Computed values

La2S3 (space group I-42d)
functional: DFT-r2SCAN
heat of formation: -2.50 eV atom⁻¹
lab value: La2S3 (phase not stated): formation enthalpy = -289 kcal/mol (298 K)

Sn2LiRb (space group R-3m)
functional: r²SCAN+rVV10
heat of formation: -0.33 eV atom⁻¹

K3SiH3S2 (space group I4cm)
functional: HSEsol
heat of formation: -0.71 eV atom⁻¹

Ir5ScKGe2 (space group P4/mmm)
functional: DFT-r2SCAN
heat of formation: -0.43 eV atom⁻¹

La5CaSi12ON21 (space group Cm)
functional: DFT-HSE06
heat of formation: -1.45 eV atom⁻¹

thallium bismuth sulfide (space group R-3m)
functional: r²SCAN+rVV10
heat of formation: -0.51 eV atom⁻¹

In3AsTe3 (space group Cm)
functional: r²SCAN+rVV10
heat of formation: -0.39 eV atom⁻¹

Be2SrP2 (space group I4/mmm)
functional: DFT-HSE06
heat of formation: -0.81 eV atom⁻¹

aluminum tantalate (space group I41md)
functional: DFT-r2SCAN
heat of formation: -3.18 eV atom⁻¹

V3Ta7O20 (space group Cmmm)
functional: DFT-r2SCAN
heat of formation: -2.95 eV atom⁻¹

Ge7Se12F4 (space group I-4)
functional: HSE06+D3
heat of formation: -0.74 eV atom⁻¹

Mo3VO8 (space group P1), NSP calculation
functional: DFT-r2SCAN
heat of formation: -2.21 eV atom⁻¹

LaIn3B4O12 (space group R32)
functional: DFT-r2SCAN
heat of formation: -2.53 eV atom⁻¹

ThZn4La2O4S5 (space group I-4m2)
functional: DFT-r2SCAN
heat of formation: -2.28 eV atom⁻¹

BiTm16Te26 (space group C2/m)
functional: r²SCAN+rVV10
heat of formation: -1.50 eV atom⁻¹

PdPt2As (space group Cmcm)
functional: DFT-r2SCAN
heat of formation: -0.22 eV atom⁻¹

gahnite (zinc aluminate)
functional: r²SCAN+rVV10
heat of formation: -2.96 eV atom⁻¹
lab value: formation enthalpy = -2071.1 kJ/mol (cubic, 298 K)

La32O31Se8S16F (space group Pmm2), NSP calculation
functional: DFT-r2SCAN
heat of formation: -3.15 eV atom⁻¹

GaIn7S8 (space group Pm)
functional: r²SCAN+rVV10
heat of formation: -0.70 eV atom⁻¹

Sn16Cd8Mg8P31N (space group P1)
functional: HSEsol
heat of formation: -0.24 eV atom⁻¹

MgDyNaSe3 (space group P21/c)
functional: DFT-r2SCAN
heat of formation: -1.78 eV atom⁻¹

zinc phosphorus trisulfide (space group C2/m)
functional: r²SCAN+rVV10
heat of formation: -0.53 eV atom⁻¹

CaBaLiRbH6 (space group F-43m)
functional: DFT-r2SCAN
heat of formation: -0.49 eV atom⁻¹

SrBa3F8 (space group I4/mmm)
functional: DFT-r2SCAN
heat of formation: -4.20 eV atom⁻¹

alpha-ferric oxide (space group R-3c)
functional: r²SCAN+U+rVV10
heat of formation: -1.72 eV atom⁻¹
lab value: formation enthalpy = -822 kJ/mol (α, haematite, corundum type, 298 K)

Mg16Zn16OTe31 (space group Cmm2)
functional: HSEsol
heat of formation: -0.80 eV atom⁻¹

sodium hexafluorobismuthate (space group R-3)
functional: DFT-HSE06
heat of formation: -2.22 eV atom⁻¹

AgLiRb2TeS (space group P2/m)
functional: HSE06+D3
heat of formation: -1.03 eV atom⁻¹

hP16-tungsten triboride
functional: DFT-r2SCAN
heat of formation: -0.30 eV atom⁻¹

PuB6O12 (space group R-3)
functional: r²SCAN+rVV10
heat of formation: -2.49 eV atom⁻¹

HfV2O7 (space group R-3m)
functional: DFT-r2SCAN
heat of formation: -2.91 eV atom⁻¹

Na2CuS2O8 (space group C2/m)
functional: r²SCAN+U+rVV10
heat of formation: -1.70 eV atom⁻¹